Calculated properties

r2SCAN+rVV10 run on BaSn₁₉Sr₃Zn₄ (space group No. 146) finished: modulus of rigidity (G) = 17 GPa, modulus of elasticity in tension = 46 GPa
r²SCAN run on AsO₆SbZn (space group No. 102) finished: modulus of rigidity (G) = 105 GPa, modulus of elasticity in tension = 268 GPa
r²SCAN run on LuCu2Zn2P3 (space group R-3m) finished: modulus of rigidity (G) = 45 GPa, modulus of elasticity in tension = 116 GPa
r2SCAN+rVV10 run on SrIrAs (space group P4/nmm) finished: modulus of rigidity (G) = 32 GPa, modulus of elasticity in tension = 77 GPa
r²SCAN run on AlB₆Mg₃O (space group No. 160) finished: modulus of rigidity (G) = 132 GPa, modulus of elasticity in tension = 314 GPa
r²SCAN run on BeMn₂Ni (space group No. 129), no spin finished: modulus of rigidity (G) = 97.9 GPa, modulus of elasticity in tension = 259 GPa
r2SCAN+rVV10 run on CdS₂Zn (space group No. 115) finished: modulus of rigidity (G) = 23 GPa, modulus of elasticity in tension = 63 GPa
r2SCAN+rVV10 run on TeZn (space group No. 181) finished: modulus of rigidity (G) = 31 GPa, modulus of elasticity in tension = 80 GPa [experiment: TeZn (F-43m): shear modulus 23.5 GPa, Young's modulus 61 GPa (literature aggregate value)]
r2SCAN+U+rVV10 run on CuLuO₃ (space group No. 57) finished: modulus of rigidity (G) = 70 GPa, modulus of elasticity in tension = 183 GPa
r²SCAN run on Nb₅Sn₂Ta (space group No. 123) finished: modulus of rigidity (G) = 73 GPa, modulus of elasticity in tension = 190 GPa
r²SCAN run on C₃Er₃Fe₂ (space group No. 62) finished: modulus of rigidity (G) = 69 GPa, modulus of elasticity in tension = 173 GPa
r2SCAN+rVV10 run on Ge₃SSe₂ (space group No. 11) finished: modulus of rigidity (G) = 19 GPa, modulus of elasticity in tension = 46 GPa
r²SCAN run on CuInAs2Se6 (space group P31c) finished: modulus of rigidity (G) = 13 GPa, modulus of elasticity in tension = 33 GPa
r2SCAN+rVV10 run on Ga₂MgTe₄ (space group No. 7) finished: modulus of rigidity (G) = 17 GPa, modulus of elasticity in tension = 43 GPa
r²SCAN run on Ir₄Si (space group No. 65) finished: modulus of rigidity (G) = 124 GPa, modulus of elasticity in tension = 327 GPa
r2SCAN+rVV10 run on (SF3)(BF4) (space group P213) finished: modulus of rigidity (G) = 7 GPa, modulus of elasticity in tension = 17 GPa